Simulation summary

formula, system, method, remark, result
amorphous Ta₂O₅ with 4.7 OH/nm², "reaction OH* + Hacac → acac* + H2O (Hacac = acetylacetone (enol)), surface cell area 1.27 nm²", r2SCAN+rVV10, one patch of a glass that a learned potential made; the slab has a lower form, "length of the Ta-O bond created by the reaction, measured in the product 2.10 Å"
α-cristobalite SiO₂(101) surface with a single-silanol density of 4.9 nm⁻², "reaction O-H* + TaCl5 → O-TaCl4* + HCl (first ligand exchange), 1.63 nm² supercell", r2SCAN+rVV10, -, Ta-O internuclear distance across the new bond in the optimized product structure 1.83 Å
amorphous Al₂O₃ with 7.2 OH/nm², "reaction O-H* + Ta(NMe2)5 → O-Ta(NMe2)4* + HNMe2 (Ta(NMe2)5 = pentakis(dimethylamido)tantalum), surface cell area 1.11 nm²", r2SCAN+rVV10, one patch of a glass that a learned potential made; other bonds change too; the slab has a lower form, "length of the Ta-O bond created by the reaction, measured in the product 1.88 Å"